At the DFT-HSE06 level, Zr on Sc's site in Sc4C3 (I-43d) (remark: further charges may be stable) shows a transition level above valence band (+1/0) of 1.01 eV and a transition level below conduction band (+1/0) of 0.00 eV.

According to DD-RSH-CAM, the S vacancy (V_S) in YGaS3 (Ama2) (4b site (0.25, 0.07, 0.71)) has a transition level above valence band (+2/0) of 2.31 eV, a transition level below conduction band (+2/0) of 1.25 eV, a transition level above valence band (0/-1) of 2.83 eV, a transition level below conduction band (0/-1) of 0.73 eV, a transition level above valence band (-1/-2) of 2.92 eV and a transition level below conduction band (-1/-2) of 0.63 eV.

According to DFT-HSE06, a Cl-on-O substitution (Cl_O) in PdSe2O5 (C2/c) (8f lattice site located at 0.13, 0.23, 0.13) has a transition level above valence band (+1/0) of 2.02 eV, a transition level below conduction band (+1/0) of 0.83 eV, a transition level above valence band (0/-1) of 2.29 eV and a transition level below conduction band (0/-1) of 0.57 eV.

At the r2SCAN with HSE06 band edges level, a Li-on-Zn substitution (Li_Zn) in Zn2TaN3 (Cmc21) (remark: further charges may be stable) shows a transition level above valence band (0/-1) of 0.36 eV and a transition level below conduction band (0/-1) of 3.14 eV.

At the DFT-HSE06 level, a Mg–Ta defect pair (Mg_Hf–Ta_Hf) in hafnia (Pca21) (remark: some electrons of Mg_Hf–Ta_Hf(-6) may be the host's own; Mg_Hf–Ta_Hf(-6) may not be converged; some electrons of Mg_Hf–Ta_Hf(-7) may be the host's own; Mg_Hf–Ta_Hf(-7) may not be converged) shows a transition level above valence band (-6/-7) of 6.05 eV and a transition level below conduction band (-6/-7) of 0.03 eV.

According to DFT-r2SCAN, a Be–P defect pair (Be_Si–P_Si) in 4H-silicon carbide (remark: at or just beyond a band edge in HSE06) has a transition level above valence band (+1/0) of -0.22 eV.

At the r2SCAN with HSE06 band edges level, a Mg-on-vanadium antisite (Mg_V) in brannerite-type magnesium metavanadate shows a transition level above valence band (+3/+2) of 0.12 eV, a transition level below conduction band (+3/+2) of 4.04 eV, a transition level above valence band (0/-1) of 2.52 eV, a transition level below conduction band (0/-1) of 1.64 eV, a transition level above valence band (-1/-2) of 2.53 eV and a transition level below conduction band (-1/-2) of 1.63 eV.

According to DFT-HSE06, a Pr-on-K substitution (Pr_K) in KBOF2 (P21/c) (4e site (0.35, 0.72, 0.85)) (remark: further charges may be stable; 4f levels left out) has a transition level above valence band (+2/+1) of 5.34 eV, a transition level below conduction band (+2/+1) of 2.77 eV, a transition level above valence band (+1/0) of 7.03 eV and a transition level below conduction band (+1/0) of 1.08 eV.

According to DFT-HSE06, a Li-on-Ca substitution (Li_Ca) in CaZrGeO5 (P-1) has a transition level above valence band (+2/+1) of 0.76 eV, a transition level below conduction band (+2/+1) of 4.91 eV, a transition level above valence band (+1/0) of 0.95 eV, a transition level below conduction band (+1/0) of 4.72 eV, a transition level above valence band (0/-1) of 1.23 eV and a transition level below conduction band (0/-1) of 4.44 eV.

According to DFT-HSE06, a Mg-on-Cu substitution (Mg_Cu) in AgCuCdSiS4 (I-4) has a transition level above valence band (+1/0) of 2.08 eV and a transition level below conduction band (+1/0) of 0.03 eV.

According to PBE0, a F–vacancy defect pair (F_O–V_O) in cubic yttria has a transition level above valence band (+3/+2) of 3.17 eV, a transition level above valence band (+2/+1) of 4.25 eV and a transition level above valence band (+1/0) of 5.40 eV.

At the DFT-HSE06 level, the N self-interstitial (N_i) in Mg2InPN4 (Pmn21) shows a transition level above valence band (+2/+1) of 0.40 eV, a transition level below conduction band (+2/+1) of 2.81 eV, a transition level above valence band (+1/0) of 1.04 eV, a transition level below conduction band (+1/0) of 2.17 eV, a transition level above valence band (0/-1) of 2.47 eV and a transition level below conduction band (0/-1) of 0.74 eV.